Computed values

At the RPBE//rev-vdW-DF2 level, Ta(NH2)Cl5 adsorbed on the N termination of epsilon-TaN(10-11) (remark: the same calculation in rev-vdW-DF2 missed its lab check; some starts fell apart, so it may be short-lived) shows a formation energy taking Ta(s), HCl(g), NH3(g) and H2(g) as the reference states of -5.34 eV.
At the HSE06-D3(BJ)//r2SCAN+rVV10 level, the reaction SiH4(g) → SiH3* + H* (dissociative adsorption) at neighbouring atoms of two dimers in one row (bare Si and bare Si) on otherwise H-passivated Si(001)-2×1 surface (2.36 nm² surface cell) (remark: not checked against measurements) shows a reactant adsorption energy (negative if bound) of -0.36 eV and an energy of reaction, from isolated reactants to product of -2.61 eV.
According to transition-state theory on optB88-vdW//r2SCAN+rVV10, the reaction MoF5* + H2 → MoHF4* + HF on AlN(0001) with 0.75 ML NH2 and 0.25 ML NH3 on the surface Al atoms, after the reaction N-H* + MoF6 → N-MoF5* + HF (1.00 nm² periodic slab, gas held at 10 Pa) (remark: not checked against measurements; a lower path may exist; the polar slab has an unscreened field; the precursor's own reaction is doubtful; the reference surface relaxed to a lower form) has an Arrhenius activation energy of the surface reaction starting from the adsorbed state at 250 °C of 1.35 eV, a log10 of the forward rate constant from the adsorbed state (s⁻¹) at 250 °C of -3.3 and a lg of the reactive collision probability at the surface at 250 °C of -16.2.
According to harmonic transition-state theory on RPBE//rev-vdW-DF2, the surface step AlI* + H* → Al* + HI* on the Al/Co-terminated CoAl(110) surface (remark: no saddle, and the path may rise further) has a log₁₀(k1/s⁻¹), forward step, per site with θ = 1 for each adsorbed reactant, T = 200 °C of -12.0, a log₁₀(k1/s⁻¹), forward step, per site with θ = 1 for each adsorbed reactant, T = 300 °C of -7.5 and a log₁₀(k1/s⁻¹), forward step, per site with θ = 1 for each adsorbed reactant, T = 400 °C of -4.3.
At the HSE06 + Boltzmann transport with a constant mean free path level, cubic Ca-Pb compound CaPb3 (space group Pm-3m, cubic) (r²SCAN geometry) (remark: the same calculation in r2SCAN missed its lab check; the lattice has imaginary phonons at 295 K in one or more functionals) shows an ordinary Hall effect (OHE) coefficient at 295 K (weak field, negative for electrons) of -23.3 ×10⁻¹⁰ m³/C.
According to LAK on r2SCAN geometries, a Zn atom (bonded to 4 O; 2.97 Å from the defect) at interstitial H (charge +1; as a hydroxyl; nearest metals Ga at 2.6 Å, In at 2.8 Å, Ga at 2.9 Å, Zn at 3.0 Å and Zn at 3.4 Å) in amorphous InGaZnO4 of low density (4.75 g/cm³) (remark: such values missed their lab check; a learned potential made the glass) has an electric quadrupole interaction constant C_Q(⁶⁷Zn) of 32.8 MHz.
At the harmonic transition-state theory on optB88-vdW//rev-vdW-DF2 level, the dissociation of adsorbed CH3CH2I into adsorbed CH3CHI and H on Ru(0001) (remark: the same calculation in rev-vdW-DF2 missed its lab check on barriers; only an estimate, as no saddle converged; further bonds break past the saddle) shows a 200 °C forward rate constant, log10(k/s⁻¹) of -1.9, a 300 °C forward rate constant, log10(k/s⁻¹) of 0.7, a 400 °C forward rate constant, log10(k/s⁻¹) of 2.5 and a common logarithm of the reaction probability per molecule striking the surface from the gas at 300 °C of -3.6.
According to HSE06, an unsaturated bond on a Ga atom bonded to three N atoms, close to the interface of Si3N4 on the polar faces of GaN (0.6 Å from the Si3N4/Ga-face GaN(0001) interface (interface 1), on the GaN side) (remark: one site in one model; this method failed its lab check on Si and SiC) has an energy of the +1/0 transition level relative to the valence-band edge of GaN of 2.56 eV, a CTL (+1/0) depth below the GaN CBM of 0.65 eV, an ε(+1/0) − E_VBM, a-Si3N4 of 2.02 eV, a (+1/0) charge transition level below the CBM of amorphous Si3N4 of 2.42 eV, an energy of the 0/-1 transition level relative to the valence-band edge of GaN of 3.11 eV and a CTL (0/-1) depth below the GaN CBM of 0.10 eV.